Calculated properties

crystal; case; functional; remark; energy relative to the rutile phase [meV per formula unit]
α-PbO2-type TiO2 with 1 Dy for Ti and 1 Ta for Ti in 16 formula units; lowest arrangement found, stress-free; LDA; "the same calculation in r2SCAN+rVV10 missed its lab check; the rutile cell can't hold a distortion that may lower it; these methods wrongly put other TiO2 phases below rutile; the α-PbO2-type cell's phonons weren't tested"; -54.2
anatase TiO2 supercell of 16 formula units with 1 Er and 1 Ta substituting for Ti; lowest arrangement found, stress-free; LDA; "the same calculation in r2SCAN+rVV10 missed its lab check; the rutile cell can't hold a distortion that may lower it; these methods wrongly put other TiO2 phases below rutile"; -22.6
α-PbO2-type TiO2 with 1 In and 1 Sb both substituting for Ti per 16 formula units; lowest arrangement found, stress-free; LDA; "the same calculation in r2SCAN+rVV10 missed its lab check; the rutile cell can't hold a distortion that may lower it; these methods wrongly put other TiO2 phases below rutile; the α-PbO2-type cell's phonons weren't tested"; -31.0
α-PbO2-type TiO2 with 3 Ta for Ti and 1 Li for Ti in 16 formula units; lowest arrangement found, stress-free; r2SCAN+rVV10; "this method missed its lab check; the rutile cell can't hold a distortion that may lower it; these methods wrongly put other TiO2 phases below rutile; the α-PbO2-type cell's phonons weren't tested"; -18.0
substitutionally doped TiO2 (α-PbO2 prototype, 16 formula units) with Sc occupying 1 of the Ti sites and Cl occupying 1 of the O sites; lowest arrangement found, stress-free; HSE06 on r2SCAN+rVV10 geometries; "the same calculation in r2SCAN+rVV10 missed its lab check; the rutile cell can't hold a distortion that may lower it; these methods wrongly put other TiO2 phases below rutile; the α-PbO2-type cell's phonons weren't tested"; 18.9